DFT results

Formula, Symmetry, Method, Remark, Result
CaGaAlSe2S2, P2_1, r2SCAN, doubtful: two programs disagree under PBEsol, shortest center-to-vertex distance in the Ga coordination polyhedron 2.272 Å
Pd4InGaAl4 intermetallic, C2/m, r2SCAN, -, shortest center-to-vertex distance in the Ga coordination polyhedron 2.544 Å; largest Ga–ligand distance in the first coordination shell 2.600 Å
CsGaSe2 (cesium gallium selenide), C2/c, r2SCAN, -, shortest center-to-vertex distance in the Ga coordination polyhedron 2.420 Å; largest Ga–ligand distance in the first coordination shell 2.420 Å
GaIn3As4 (gallium indium arsenide), P2/m, r2SCAN, -, shortest center-to-vertex distance in the Ga coordination polyhedron 2.718 Å; largest Ga–ligand distance in the first coordination shell 2.758 Å
Ag2Ga2GeO6, C2/m, PBEsol, -, shortest center-to-vertex distance in the Ga coordination polyhedron 1.966 Å; largest Ga–ligand distance in the first coordination shell 2.018 Å
gallium niobate (GaNbO4), C2/m, HSE06, -, shortest center-to-vertex distance in the Ga coordination polyhedron 1.896 Å; largest Ga–ligand distance in the first coordination shell 2.103 Å